First-principles data

[HSE06 on r2SCAN geometries] InGaZnO4 (amorphous, low density, 5.24 g/cm³), Ga atom (bonded to 4 O; 3.79 Å from the defect) at interstitial H (charge -1; as a hydroxyl; nearest metals Zn at 2.7 Å, In at 2.7 Å, Ga at 3.0 Å, Ga at 3.1 Å and In at 3.2 Å) (remark: such values missed their lab check; a learned potential made the glass; metals trap two of the electrons, and in HSE06 such forms are almost never as stable as charge +1; includes a lasting rearrangement of the glass): ⁷¹Ga C_Q = 17.6 MHz
[DFT-r2SCAN] amorphous indium-gallium oxide (3:1 In:Ga), Ga atom (bonded to 5 O; 2.84 Å from the defect) at interstitial H (charge +1; as a hydroxyl; nearest metals In at 2.5 Å, In at 2.7 Å, In at 2.7 Å, Ga at 2.8 Å and Ga at 2.9 Å) (remark: such values missed their lab check; a learned potential made the glass; includes a lasting rearrangement of the glass): ⁷¹Ga C_Q = 11.9 MHz, quadrupolar asymmetry parameter ηQ = 0.16
[r2SCAN with semicore states] amorphous multicomponent oxide with In, Ga and Zn cations in a mole ratio of 2:3:1, Ga atom (bonded to 4 O at 1.84 to 2.00 Å), quenched, defect-free, sample ID 1 (remark: such values missed their lab check; a learned potential made the glass; the sign means little, as η is near 1): ⁷¹Ga C_Q = -19.5 MHz
[DFT-r2SCAN] amorphous gallium-zinc oxide (1:1 Ga:Zn), Ga atom (bonded to 4 O; 3.80 Å from the defect) at an O vacancy holding two H (charge 0; as two H on metals; the missing O was bonded to 2 Ga and 1 Zn; nearest metals Ga at 1.8 Å, Zn at 1.9 Å, Ga at 2.2 Å, Zn at 3.2 Å and Ga at 3.2 Å) (remark: such values missed their lab check; a learned potential made the glass): ⁷¹Ga C_Q = 12.9 MHz, quadrupolar asymmetry parameter ηQ = 0.89
[r2SCAN with semicore states] amorphous multicomponent oxide with In, Ga and Zn cations in a mole ratio of 3:1:2, Ga atom (bonded to 4 O at 1.83 to 1.91 Å), quenched, defect-free, sample ID 5 (remark: such values missed their lab check; a learned potential made the glass): ⁷¹Ga C_Q = -14.6 MHz
[r2SCAN with semicore states] amorphous gallium-zinc oxide (5:1 Ga:Zn), Ga atom (bonded to 4 O at 1.83 to 1.88 Å), quenched, defect-free, sample ID 2 (remark: such values missed their lab check; a learned potential made the glass): ⁷¹Ga C_Q = 21.7 MHz
[HSE06 on r2SCAN geometries] amorphous Ga2O3 (a-Ga2O3), Ga atom (with a share of the trapped electrons; neighbours O at 1.88, 1.97 and 1.99 Å; nearest metal Ga at 2.67 Å; 1.55 Å from the defect) at an O vacancy (charge 0; the missing O was bonded to 3 Ga; nearest metals Ga at 1.5 Å, Ga at 1.6 Å, Ga at 2.2 Å, Ga at 3.4 Å and Ga at 3.5 Å) (remark: such values missed their lab check; a learned potential made the glass): ⁷¹Ga C_Q = -27.6 MHz, quadrupolar asymmetry parameter ηQ = 0.36
[LAK on r2SCAN geometries] amorphous multicomponent oxide with In, Ga and Zn cations in a mole ratio of 1:1:2, Ga atom (bonded to 4 O at 1.82 to 1.88 Å), quenched, defect-free, sample ID 4 (remark: such values missed their lab check; a learned potential made the glass): ⁷¹Ga C_Q = -14.3 MHz
[HSE06 on r2SCAN geometries] amorphous indium-gallium oxide (1:2 In:Ga), Ga atom (bonded to 5 O; 2.61 Å from the defect) at an O vacancy (charge +2; the missing O was bonded to 1 In and 2 Ga; nearest metals Ga at 2.1 Å, In at 2.1 Å, Ga at 2.2 Å, Ga at 2.6 Å and Ga at 3.4 Å) (remark: such values missed their lab check; a learned potential made the glass; includes a lasting rearrangement of the glass; the sign means little, as η is near 1): ⁷¹Ga C_Q = -6.4 MHz
[LAK on r2SCAN geometries] amorphous In-Ga-Zn oxide (In:Ga:Zn = 2:2:1), Ga atom (bonded to 4 O; 2.72 Å from the defect) at interstitial H (charge -1; as a hydroxyl; nearest metals In at 2.6 Å, Ga at 2.7 Å, In at 2.8 Å, In at 2.9 Å and In at 2.9 Å) (remark: such values missed their lab check; a learned potential made the glass; the structure isn't a minimum in HSE06; metals trap two of the electrons, and in HSE06 such forms are almost never as stable as charge +1; includes a lasting rearrangement of the glass): ⁷¹Ga C_Q = 11.5 MHz
[LAK on r2SCAN geometries] amorphous multicomponent oxide with In, Ga and Zn cations in a mole ratio of 1:3:6, Ga atom (bonded to 4 O; 3.02 Å from the defect) at an O vacancy holding one H (charge +1; as H on metal; the missing O was bonded to 2 Ga and 2 Zn; nearest metals Ga at 1.9 Å, Zn at 2.1 Å, Zn at 2.5 Å, Ga at 3.0 Å and Zn at 3.1 Å) (remark: such values missed their lab check; a learned potential made the glass): ⁷¹Ga C_Q = 21.7 MHz
[LAK on r2SCAN geometries] amorphous multicomponent oxide with In, Ga and Zn cations in a mole ratio of 4:1:1, Ga atom (neighbours O at 1.89, 1.96, 1.96 and 1.99 Å; H at 1.62 Å; nearest metal In at 3.21 Å; 1.62 Å from the defect) at an O vacancy holding two H (charge 0; as two H on metals; the missing O was bonded to 3 In and 1 Ga; nearest metals In at 2.2 Å, In at 2.2 Å, In at 2.2 Å, Ga at 2.3 Å and In at 3.1 Å) (remark: such values missed their lab check; a learned potential made the glass): ⁷¹Ga C_Q = -20.2 MHz, quadrupolar asymmetry parameter ηQ = 0.30
[HSE06 on r2SCAN geometries] amorphous multicomponent oxide with In, Ga and Zn cations in a mole ratio of 3:1:1, Ga atom (bonded to 4 O at 1.83 to 1.88 Å), quenched, defect-free, sample ID 2 (remark: such values missed their lab check; a learned potential made the glass): ⁷¹Ga C_Q = 21.1 MHz
[LAK on r2SCAN geometries] amorphous gallium-zinc oxide (2:1 Ga:Zn), Ga atom (bonded to 4 O; 3.78 Å from the defect) at an O vacancy holding one H (charge +1; as H on metal; the missing O was bonded to 2 Ga and 2 Zn; nearest metals Ga at 1.8 Å, Zn at 2.1 Å, Ga at 2.4 Å, Zn at 2.6 Å and Ga at 3.4 Å) (remark: such values missed their lab check; a learned potential made the glass): ⁷¹Ga C_Q = 28.4 MHz
[r2SCAN with semicore states] amorphous multicomponent oxide with In, Ga and Zn cations in a mole ratio of 1:3:2, Ga atom (bonded to 4 O at 1.82 to 1.90 Å), quenched, defect-free, sample ID 7 (remark: such values missed their lab check; a learned potential made the glass): ⁷¹Ga C_Q = 18.4 MHz
[HSE06 on r2SCAN geometries] amorphous Ga-Zn oxide (Ga:Zn = 1:5), Ga atom (bonded to 4 O at 1.81 to 1.90 Å), defect-free, quenched sample 2 (remark: such values missed their lab check; a learned potential made the glass): ⁷¹Ga C_Q = -17.7 MHz
[LAK on r2SCAN geometries] amorphous multicomponent oxide with In, Ga and Zn cations in a mole ratio of 2:1:2, Ga atom (bonded to 4 O; 2.31 Å from the defect) at an O vacancy holding two H (charge +2; as one H on metal and a hydroxyl; the missing O was bonded to 2 In, 1 Ga and 1 Zn; nearest metals Zn at 1.9 Å, In at 2.2 Å, Ga at 2.4 Å, In at 2.6 Å and Zn at 3.2 Å) (remark: such values missed their lab check; a learned potential made the glass): ⁷¹Ga C_Q = 9.1 MHz
[HSE06 on r2SCAN geometries] amorphous multicomponent oxide with In, Ga and Zn cations in a mole ratio of 4:2:3, Ga atom (bonded to 5 O; 2.76 Å from the defect) at interstitial H (charge +1; as a hydroxyl; nearest metals Ga at 2.4 Å, In at 2.7 Å, Ga at 2.8 Å, In at 2.8 Å and In at 2.8 Å) (remark: such values missed their lab check; a learned potential made the glass): ⁷¹Ga C_Q = -22.0 MHz
[LAK on r2SCAN geometries] amorphous multicomponent oxide with In, Ga and Zn cations in a mole ratio of 1:4:1, Ga atom (bonded to 4 O; 3.65 Å from the defect) at interstitial H (charge -1; as H on metal; nearest metals Ga at 1.6 Å, Zn at 2.5 Å, Ga at 2.7 Å, In at 2.9 Å and In at 3.3 Å) (remark: such values missed their lab check; a learned potential made the glass; usually not the lowest form at this charge; the sign means little, as η is near 1): ⁷¹Ga C_Q = -7.0 MHz
[HSE06 on r2SCAN geometries] amorphous multicomponent oxide with In, Ga and Zn cations in a mole ratio of 2:1:1, Ga atom (bonded to 4 O at 1.85 to 1.93 Å), quenched, defect-free, sample ID 4 (remark: such values missed their lab check; a learned potential made the glass): ⁷¹Ga C_Q = 15.0 MHz